Simulation summary

rhombohedral HgZn4S2Te3 [No. 160] / MACE-MPA-0 (machine-learned potential) / incompressibility 42 GPa
rhombohedral RbScSe2 [No. 166] / vdW-DF / V/N 29 A^3/atom
BaCaTiSnO6 [F-43m] / DFT-LDA / max. Γ phonon freq. (computed cell) 827.5 cm^-1
orthorhombic Mn5Ge [No. 65] / GGA-PBEsol (remark: doubtful) / V/N 11 A^3/atom
cubic Li3VSe4 [No. 215] / PET-OMat-S (machine-learned potential) / incompressibility 10 GPa
monoclinic Be2Cd2Se3S [No. 8] / PET-MAD-S 1.6+D3(BJ) (machine-learned potential) (remark: without LO-TO splitting) / highest phonon wavenumber at q = 0 (without LO–TO splitting) 525 cm^-1
orthorhombic YLuZrP3 [No. 63] / HISS / V/N 20 A^3/atom
orthorhombic Cs2SI3ClBr2 [No. 42] / PET-MAD-S 1.6 (machine-learned potential) / enthalpy of formation -1.0 eV atom⁻¹
triclinic AgZnVSO3 [No. 1] / MACE-MPA-0 (machine-learned potential) (remark: without LO-TO splitting) / highest phonon wavenumber at q = 0 (without LO–TO splitting) 821 cm^-1
trigonal LiBiF6 [No. 149] / HSE / calculated energy gap 5.3 eV
orthorhombic In2Ga4AlP7 [No. 44], -2% [100] uniaxial strain / GGA-PBEsol (remark: doubtful) / mean clamped-ion dielectric constant 10.47 / direction-averaged n(0) 3.235
rhombohedral CaZn2TeO6 [No. 146] / r²SCAN / V/N 12 A^3/atom
orthorhombic GaAlBP3 [No. 44] / HSEsol / calculated energy gap 1.4 eV
VMoSiGe [Pmm2] / DFT-LDA / enthalpy of formation -0.2 eV atom⁻¹
trigonal NbSn3S8 [No. 164], external pressure of 1 GPa / DFT-LDA / lowest optical phonon frequency at Γ (imaginary shown as negative) -38.58 cm^-1
tetragonal PdRh2Pt [No. 119] / WC / density of states within about 0.2 eV of the Fermi energy 1.712 states/eV per atom / Fermi-surface average of v_F 3.187 10⁵ m/s
hexagonal HfPt2Ga [No. 194], at the lattice parameters of TiPt2Ga / optB88-vdW / density of states within about 0.2 eV of the Fermi energy 0.429 states/eV per atom
rhombohedral Ti3N [No. 167] / MACE-MPA-0 (machine-learned potential) / c44 68.88 GPa / VRH Poisson's ratio 0.299 / speed of sound (longitudinal, polycrystalline) 6.925 km s⁻¹ / transverse sound velocity v_t of the polycrystalline aggregate 3.705 km s⁻¹ / Debye temperature Θ_D from the average sound velocity 513.4 K
tetragonal AuPO4 [No. 82] / HSE / effective mass of electrons 2.91 mₑ
orthorhombic InB3PSb3 [No. 25] / r2SCAN+rVV10 (remark: doubtful: it includes the strain energy of another functional's geometry) / enthalpy of formation 0.2 eV atom⁻¹
orthorhombic AlBN2 [No. 26], +1% equibiaxial strain in (001), other strain components zero / HSE06+BSE / refractive index at 589 nm including excitonic effects 2.258
monoclinic MgCuF4 [No. 14] / GGA-PBEsol / enthalpy of formation -2.5 eV atom⁻¹
MnCu2Ga [P4/mmm] / GGA-PBEsol (remark: not the ground state) / V/N 12 A^3/atom
tetragonal Rh4PtAl5 [No. 123] / PET-MAD-S 1.6 (machine-learned potential) / lowest optical phonon frequency at Γ (imaginary shown as negative) 64.91 cm^-1